[PBEsol, quasi-harmonic to first order] Ge3LaRh (space group I4mm): mean linear thermal expansion at 300 K by PBEsol = 10.1 10⁻⁶/K, mean linear thermal expansion from 300 to 1000 K by PBEsol = 10.5 10⁻⁶/K, mean Grüneisen parameter at 300 K by PBEsol = 1.58, thermal pressure coefficient at 300 K by PBEsol = 3.23 MPa/K